{"compound": "Co2P", "space_group": "Fm-3m, No. 225", "expt.": "Co2P (Pnma): formation enthalpy = -196 kJ/mol, or -0.677 eV/atom (298 K)", "method": "DFT-r2SCAN", "formation energy [eV per atom]": -0.46}
{"compound": "LiLaTi2O6", "space_group": "Pmc21, No. 26", "method": "r2SCAN+U", "formation energy [eV per atom]": -3.34}
{"compound": "Li3TiCl6", "space_group": "Pmma, No. 51", "method": "DFT-r2SCAN", "formation energy [eV per atom]": -2.00}
{"compound": "MnCoPt2", "space_group": "P4/mmm, No. 123", "method": "r2SCAN+rVV10", "formation energy [eV per atom]": -0.42}
{"compound": "Pb7Th3Si6O25", "space_group": "P1, No. 1", "method": "DFT-r2SCAN", "formation energy [eV per atom]": -2.68}
{"compound": "ScPS", "space_group": "P4/nmm, No. 129", "method": "DFT-r2SCAN", "formation energy [eV per atom]": -1.55}
{"compound": "PbTh2O4F2", "space_group": "Pmmn, No. 59", "method": "DFT-r2SCAN", "formation energy [eV per atom]": -3.60}
{"compound": "La3Re2O10", "space_group": "C2/m", "method": "DFT-r2SCAN", "formation energy [eV per atom]": -2.86}